DFT results

## the aqueous cleavage of the Hf-O bond of Hf(OH)3-OHf(OH)3 (a cluster model of HfO2) by HF, 2 further explicit waters, etchant at 1 mol/L, an alternative to the lowest path found, a path on which the metal first binds the new group
ωB97M-V/C-PCM//B3LYP-D4 results
remark: this method missed its lab check; the metal has fewer neighbors than in many solids, so may react far more easily than its film; the metal may hold too few waters; ωB97M-V's barriers on metals are below measured ones; forms with a further bridge, which can be much lower, were left out
ΔG‡ at 25 °C (maximum rise in G from the reactants or any prior minimum): 79.6 kJ/mol

## cubic Y2O3 in Ia-3, N on O's site next to Si on Y's site, charge -1, spin 1/2, on the Y site with 6 O at a mean 2.28 Å, about C1 symmetry, nucleus: N with 1 Si at 1.74 Å and 3 Y at 2.41 to 2.47 Å, part of the defect, 4.38 Å from the atom with the most spin
r2SCAN on HSE06 geometries results
remark: this charge is never the stable one
¹⁴N quadrupole coupling constant e²qQ/h: 1.29 MHz
spin density integrated over the atom's Voronoi cell: 0.002 electrons

## Al1 Mo3 in Pm3̄n, vacancy-mediated Pt diffusion, on Mo's site, paired with a vacancy of Mo
DFT (r2SCAN) results
remark: not checked against measurements
vacancy–solute binding energy, positive for attraction: 0.99 eV

## tungstenite (tungsten disulphide) in P6₃/mmc, V_{W}-Hᵢ associate, 2H polytype, at the measured lattice, charge -2, Cs symmetry, atom: the defect's H, with 1 S as neighbours
DFT (r2SCAN) results
largest principal self-force constant with all other atoms frozen: 23.7 eV/Å²
on-site force constant along the intermediate principal axis (all other atoms fixed): 1.80 eV/Å²
lowest eigenvalue of the single-atom Hessian (all other atoms frozen): 1.70 eV/Å²
EZP(H) − EZP(D) in the harmonic approximation: 70 meV